Formula & Space group & Case & Functional & Remark & Result & experimental value \\
\hline
MgMn3Te4 & P-43m & - & DFT (PBEsol) & not the ground state & Hill-averaged Poisson ratio 0.385; polycrystalline longitudinal elastic wave velocity vl 3.486 km s⁻¹; vt (polycrystal) 1.508 km s⁻¹; elastic-constant Debye temperature TD 160.9 K & - \\
LaPd5 & F-43m & - & HSE06 hybrid DFT & - & Hill-averaged Poisson ratio 0.384; polycrystalline longitudinal elastic wave velocity vl 4.044 km s⁻¹; vt (polycrystal) 1.756 km s⁻¹; elastic-constant Debye temperature TD 225.0 K & - \\
cubic Ca₃ZnO & Pm3̄m, #221 & - & AM05 & - & Hill-averaged Poisson ratio 0.217; polycrystalline longitudinal elastic wave velocity vl 5.806 km s⁻¹; vt (polycrystal) 3.490 km s⁻¹; elastic-constant Debye temperature TD 412.0 K & - \\
cubic Ba₂NbIrO₆ & Fm3̄m, #225 & - & r2SCAN meta-GGA & - & Hill-averaged Poisson ratio 0.289; polycrystalline longitudinal elastic wave velocity vl 6.163 km s⁻¹; vt (polycrystal) 3.357 km s⁻¹; elastic-constant Debye temperature TD 469.3 K & - \\
fcc Ar & Fm3̄m, #225 & - & DFT-LDA & - & Hill-averaged Poisson ratio 0.301 & Poisson's ratio 0.261 (solid, 76.8 K, Hill average of single-crystal elastic constants) \\
cubic Nb₄CuTe₈ & F4̄3m, #216 & - & DFT (PBEsol) & - & Hill-averaged Poisson ratio 0.346; polycrystalline longitudinal elastic wave velocity vl 3.726 km s⁻¹; vt (polycrystal) 1.808 km s⁻¹; elastic-constant Debye temperature TD 205.8 K & - \\
LaIr2 & Fd-3m & - & HSE06 hybrid DFT & - & Hill-averaged Poisson ratio 0.324; polycrystalline longitudinal elastic wave velocity vl 4.367 km s⁻¹; vt (polycrystal) 2.228 km s⁻¹; elastic-constant Debye temperature TD 279.5 K & - \\
cubic V₂CrFe & Fm3̄m, #225 & - & DFT (PBEsol) & - & Hill-averaged Poisson ratio 0.300; polycrystalline longitudinal elastic wave velocity vl 7.388 km s⁻¹; vt (polycrystal) 3.949 km s⁻¹; elastic-constant Debye temperature TD 580.9 K & - \\
trigonal YbHg₂P₂ & P3̄m1, #164 & - & DFT (PBEsol) & - & Hill-averaged Poisson ratio 0.334; polycrystalline longitudinal elastic wave velocity vl 3.187 km s⁻¹; vt (polycrystal) 1.590 km s⁻¹; elastic-constant Debye temperature TD 191.6 K & - \\
orthorhombic CoPtPd₂ & Pmm2, #25 & - & r2SCAN meta-GGA & - & Hill-averaged Poisson ratio 0.353; polycrystalline longitudinal elastic wave velocity vl 4.583 km s⁻¹; vt (polycrystal) 2.183 km s⁻¹; elastic-constant Debye temperature TD 301.8 K & - \\
orthorhombic ScFeC₂ & Amm2, #38 & - & DFT (PBEsol) & - & Hill-averaged Poisson ratio 0.277; polycrystalline longitudinal elastic wave velocity vl 7.990 km s⁻¹; vt (polycrystal) 4.441 km s⁻¹; elastic-constant Debye temperature TD 678.1 K & - \\
Cs₂NaScCl₆ double perovskite & - & on the lattice of Cs2NaTbCl6 & PBEsol+U+D3(BJ) & - & Hill-averaged Poisson ratio 0.225; polycrystalline longitudinal elastic wave velocity vl 3.162 km s⁻¹; vt (polycrystal) 1.884 km s⁻¹; elastic-constant Debye temperature TD 202.1 K & - \\
SrSnS3 & Pm-3m & at 12 GPa & DFT-LDA & - & Hill-averaged Poisson ratio 0.338; polycrystalline longitudinal elastic wave velocity vl 6.159 km s⁻¹; vt (polycrystal) 3.046 km s⁻¹; elastic-constant Debye temperature TD 367.6 K & - \\
cubic LiTiRhPb & F4̄3m, #216 & on the lattice of LiZrRhPb & DFT (PBEsol) & - & Hill-averaged Poisson ratio 0.335; polycrystalline longitudinal elastic wave velocity vl 3.847 km s⁻¹; vt (polycrystal) 1.917 km s⁻¹; elastic-constant Debye temperature TD 248.8 K & - \\
cubic Nb₃Au & Pm3̄n, #223 & - & r2SCAN meta-GGA & - & Hill-averaged Poisson ratio 0.347; polycrystalline longitudinal elastic wave velocity vl 5.018 km s⁻¹; vt (polycrystal) 2.426 km s⁻¹; elastic-constant Debye temperature TD 311.2 K & Debye temperature 280 K (A15, calorimetric) \\
cubic Ba₃InO & Pm3̄m, #221 & - & WC & - & Hill-averaged Poisson ratio 0.298; polycrystalline longitudinal elastic wave velocity vl 3.332 km s⁻¹; vt (polycrystal) 1.788 km s⁻¹; elastic-constant Debye temperature TD 187.4 K & - \\
orthorhombic CoPd₃ & Cmmm, #65 & - & DFT (PBEsol) & - & Hill-averaged Poisson ratio 0.327; polycrystalline longitudinal elastic wave velocity vl 5.246 km s⁻¹; vt (polycrystal) 2.661 km s⁻¹; elastic-constant Debye temperature TD 370.6 K & - \\
cubic MgZr₃P & Pm3̄m, #221 & - & DFT (PBEsol) & - & Hill-averaged Poisson ratio 0.272; polycrystalline longitudinal elastic wave velocity vl 6.043 km s⁻¹; vt (polycrystal) 3.384 km s⁻¹; elastic-constant Debye temperature TD 393.7 K & - \\
cubic Ti₆Ga₂Se & Fm3̄m, #225 & - & DFT (PBEsol) & - & Hill-averaged Poisson ratio 0.346; polycrystalline longitudinal elastic wave velocity vl 5.529 km s⁻¹; vt (polycrystal) 2.679 km s⁻¹; elastic-constant Debye temperature TD 346.7 K & - \\
cubic Zr₇AlN₂ & Fm3̄m, #225 & - & HSE06 hybrid DFT & - & Hill-averaged Poisson ratio 0.329; polycrystalline longitudinal elastic wave velocity vl 5.986 km s⁻¹; vt (polycrystal) 3.025 km s⁻¹; elastic-constant Debye temperature TD 383.4 K & - \\
cubic SrGeH₆ & Fm3̄m, #225 & - & DFT (PBEsol) & - & Hill-averaged Poisson ratio 0.318; polycrystalline longitudinal elastic wave velocity vl 4.498 km s⁻¹; vt (polycrystal) 2.323 km s⁻¹; elastic-constant Debye temperature TD 305.4 K & - \\
cubic LaB₆ & Pm3̄m, #221 & on the lattice of CaB6 & DFT (PBEsol) & - & Hill-averaged Poisson ratio 0.206; polycrystalline longitudinal elastic wave velocity vl 8.650 km s⁻¹; vt (polycrystal) 5.266 km s⁻¹; elastic-constant Debye temperature TD 802.9 K & unstrained LaB6 (Pm-3m): Poisson's ratio 0.2, Debye temperature 396 K \\
trigonal La₂CCl₂ & P3̄m1, #164 & - & rVV10 & doubtful & Hill-averaged Poisson ratio 0.284 & - \\
cubic Mg₆PbO₈ & Fm3̄m, #225 & - & r2SCAN meta-GGA & - & Hill-averaged Poisson ratio 0.221; polycrystalline longitudinal elastic wave velocity vl 7.154 km s⁻¹; vt (polycrystal) 4.281 km s⁻¹; elastic-constant Debye temperature TD 642.0 K & - \\
cubic Rb₂PdH₆ & Fm3̄m, #225 & - & HSE06 hybrid DFT & - & Hill-averaged Poisson ratio 0.281; polycrystalline longitudinal elastic wave velocity vl 2.833 km s⁻¹; vt (polycrystal) 1.564 km s⁻¹; elastic-constant Debye temperature TD 199.7 K & - \\
rhombohedral CsCrTe₂ & R3m, #160 & - & DFT (PBEsol) & - & Hill-averaged Poisson ratio 0.257; polycrystalline longitudinal elastic wave velocity vl 3.304 km s⁻¹; vt (polycrystal) 1.889 km s⁻¹; elastic-constant Debye temperature TD 198.8 K & - \\
TaRuFeIn & F-43m & - & HSE06 hybrid DFT & - & Hill-averaged Poisson ratio 0.255; polycrystalline longitudinal elastic wave velocity vl 5.712 km s⁻¹; vt (polycrystal) 3.277 km s⁻¹; elastic-constant Debye temperature TD 439.8 K & - \\
cubic TiWCo₆ & Fm3̄m, #225 & - & r2SCAN meta-GGA & - & Hill-averaged Poisson ratio 0.256; polycrystalline longitudinal elastic wave velocity vl 6.681 km s⁻¹; vt (polycrystal) 3.826 km s⁻¹; elastic-constant Debye temperature TD 566.1 K & - \\
double perovskite Sr₂TiMoO₆ & Fm3̄m, #225 & - & HSE06 hybrid DFT & - & Hill-averaged Poisson ratio 0.279; polycrystalline longitudinal elastic wave velocity vl 7.670 km s⁻¹; vt (polycrystal) 4.247 km s⁻¹; elastic-constant Debye temperature TD 614.0 K & - \\
CaTlO3 & Pm-3m & - & optB88-vdW & - & Hill-averaged Poisson ratio 0.336; polycrystalline longitudinal elastic wave velocity vl 4.717 km s⁻¹; vt (polycrystal) 2.346 km s⁻¹; elastic-constant Debye temperature TD 314.3 K & - \\
cubic Ta₇Ni & Im3̄m, #229 & - & DFT (PBEsol) & - & Hill-averaged Poisson ratio 0.362; polycrystalline longitudinal elastic wave velocity vl 4.223 km s⁻¹; vt (polycrystal) 1.964 km s⁻¹; elastic-constant Debye temperature TD 257.4 K & - \\
cubic LiYNiSn & F4̄3m, #216 & - & DFT (PBEsol) & - & Hill-averaged Poisson ratio 0.221; polycrystalline longitudinal elastic wave velocity vl 5.072 km s⁻¹; vt (polycrystal) 3.037 km s⁻¹; elastic-constant Debye temperature TD 389.4 K; hole effective mass (harmonic mean over directions) 0.320 m_e & - \\